amorphous SiO2, reaction Si-O + NH3 → Si-NH2 + H-O of one molecule with one Si-O bond, at one 1.63 Å bond picked as typical, with the attacked Si bonded to 4 O, and the leaving O to 2 Si at an angle of 125° to the bond, with the molecule beside it, before it reacts by r2SCAN+rVV10 (remark: a learned potential made the glass) => Si–O distance (attacked atom to leaving atom) 1.62 Å, separation between the Si under attack and the incoming molecule's N 3.60 Å, distance between the N of the molecule and the transferred H 1.02 Å, distance between the leaving O and the transferred H 5.33 Å